According to DFT (LDA), the point defect Cd_Au in Ta4AuSiC2 [P-6m2, hexagonal] (1 out of 4) has an average DOS within approximately ±0.4 eV of the Fermi level of 0.428 states/eV per atom.
According to r2SCAN+rVV10, SrPdSi [P213] has an average DOS within approximately ±0.4 eV of the Fermi level of 0.278 states/eV per atom.
At the HSE12s level, MnFe [P-6m2] shows an average DOS within approximately ±0.4 eV of the Fermi level of 0.851 states/eV per atom.
At the r2SCAN+rVV10 level, the point defect V_Fe^{×} (next to 1 Co and 5 Fe) in Nb3Fe7CoAl [P3m1, trigonal] (36-atom simulation cell) (remark: not the ground state) shows an average DOS within approximately ±0.4 eV of the Fermi level of 0.802 states/eV per atom, a spin polarization P close to the Fermi level of 13.06 %, a total magnetization of the cell of 45.88 μB and a largest local spin magnetic moment μ_spin of 2.615 μB.
According to r2SCAN+SOC, the point defect V_Cu^{×} in LaCuZnGa2 [I-4m2, tetragonal] (25-atom simulation cell) has an average DOS within approximately ±0.4 eV of the Fermi level of 0.421 states/eV per atom.
At the MS2 level, the point defect V_Ir^{×} in Sc4Ir2Pt [R-3m, rhombohedral] (28-atom simulation cell) shows an average DOS within approximately ±0.4 eV of the Fermi level of 0.536 states/eV per atom.
According to LAK, Hf3Ir5 [Pbam, orthorhombic] has an average DOS within approximately ±0.4 eV of the Fermi level of 0.353 states/eV per atom.
According to hybrid DFT (HSE06), the point defect Ni_Cu (site 2 of 4) in SrCa3Cu4 [P3m1, trigonal] (1 out of 16) has an average DOS within approximately ±0.4 eV of the Fermi level of 0.502 states/eV per atom.
At the DFT (PBEsol) level, Sr2NbO4 [I4/mmm, tetragonal] shows an average DOS within approximately ±0.4 eV of the Fermi level of 0.356 states/eV per atom.
At the DFT (r2SCAN) level, Re substituting for Mn in Mn2Al [I4/mmm] (1 in 18) shows an average DOS within approximately ±0.4 eV of the Fermi level of 0.769 states/eV per atom.
According to hybrid DFT (HSE06), the point defect V_Ca^{×} in CaTi2Ir2 [I4/mmm, tetragonal] (25-atom simulation cell) has an average DOS within approximately ±0.4 eV of the Fermi level of 0.540 states/eV per atom.
At the TM level, Pd substituting for Mo (6-fold site) in Mo3B2 [P4/mbm] (1 in 18) shows an average DOS within approximately ±0.4 eV of the Fermi level of 0.498 states/eV per atom.
At the DFT (PBEsol) level, the point defect Co_Cr^{×} in CrCo2Zn2 [I4/mmm, tetragonal] (25-atom simulation cell) shows an average DOS within approximately ±0.4 eV of the Fermi level of 0.801 states/eV per atom.
According to hybrid DFT (HSE06), Fe16IrAu [C2/m, monoclinic] has an average DOS within approximately ±0.4 eV of the Fermi level of 0.388 states/eV per atom, a spin polarization P close to the Fermi level of -44.14 % and a largest local spin magnetic moment μ_spin of 3.070 μB.
At the hybrid DFT (HSE06) level, Nb4NiInC2 [P-6m2, hexagonal] shows an average DOS within approximately ±0.4 eV of the Fermi level of 0.361 states/eV per atom.
At the DFT (r2SCAN) level, Ge substituting for Al (5-fold site) in CaPt4Al6 [P-6m2] (1 in 18) shows an average DOS within approximately ±0.4 eV of the Fermi level of 0.336 states/eV per atom.
According to HSEsol, the point defect Si_Ga in Sc4Pt3Ga [R-3m, rhombohedral] (1 out of 4) has an average DOS within approximately ±0.4 eV of the Fermi level of 0.430 states/eV per atom.
At the TM level, V6MoAl [Amm2] shows an average DOS within approximately ±0.4 eV of the Fermi level of 1.123 states/eV per atom.
According to MGGAC, SnV2S6 [C2/m, monoclinic] has an average DOS within approximately ±0.4 eV of the Fermi level of 0.315 states/eV per atom, a spin polarization P close to the Fermi level of 79.54 % and a largest local spin magnetic moment μ_spin of 1.183 μB.
At the hybrid DFT (HSE06) level, the point defect Zr_Hf in HfTaV2Ge2 [P4mm, tetragonal] (1 out of 4) shows an average DOS within approximately ±0.4 eV of the Fermi level of 0.304 states/eV per atom.
At the r2SCAN+SOC level, a vanadium substitutional on Ta in TaNb3Mo [P-1, triclinic] (1 out of 6) shows an average DOS within approximately ±0.4 eV of the Fermi level of 1.081 states/eV per atom.
At the HSE12s level, Sc substituting for Cu in L10 AuCu [P4/mmm] (1 in 16) (remark: doubtful: it relaxed to a cell whose proportions differ from the given one's by over 8%) shows an average DOS within approximately ±0.4 eV of the Fermi level of 0.250 states/eV per atom.
According to r2SCAN+rVV10, V6Pd3NiAg2 [C2/m, monoclinic] has an average DOS within approximately ±0.4 eV of the Fermi level of 0.953 states/eV per atom and a ΔE_mix vs. P4/mmm V2PdAg and P4/mmm V2PdNi of 8.778 meV/atom.
According to hybrid DFT (HSE06), the point defect Co_Ag^{×} (site 2 of 2) in Co3Ag2Cu3 [Cm, monoclinic] (24-atom simulation cell) has an average DOS within approximately ±0.4 eV of the Fermi level of 0.255 states/eV per atom.
At the vdW-DF2 level, TaCo [Cmcm, orthorhombic] shows an average DOS within approximately ±0.4 eV of the Fermi level of 1.125 states/eV per atom.
According to DFT (LDA), NiAu4Ag [P4/mmm, tetragonal] has an average DOS within approximately ±0.4 eV of the Fermi level of 0.730 states/eV per atom.
According to hybrid DFT (HSE06), the point defect Hf_Y in Y2PdGa [Fm-3m, cubic] (1 out of 16) has an average DOS within approximately ±0.4 eV of the Fermi level of 0.451 states/eV per atom.
According to mBEEF, Mg4Au3In [R-3m] has an average DOS within approximately ±0.4 eV of the Fermi level of 0.276 states/eV per atom.
According to HSEsol, the point defect O_i^{×} in Rh2MoO6 [P42/mnm, tetragonal] (36-atom simulation cell) has an average DOS within approximately ±0.4 eV of the Fermi level of 0.035 states/eV per atom.
At the MS2 level, the point defect Cu_Au (next to 7 Al) in CoAu3Al6 [P3m1, trigonal] (1 out of 12) shows an average DOS within approximately ±0.4 eV of the Fermi level of 0.232 states/eV per atom.
According to HSE12s, UFe6Ge6 [P6/mmm] has an average DOS within approximately ±0.4 eV of the Fermi level of 0.287 states/eV per atom, a spin polarization P close to the Fermi level of -13.42 % and a largest local spin magnetic moment μ_spin of 3.322 μB.
According to DFT (r2SCAN), the point defect Au_Ag (site 3 of 3) in Ag5Cu2 [I4/mmm, tetragonal] (1 out of 25) has an average DOS within approximately ±0.4 eV of the Fermi level of 0.269 states/eV per atom.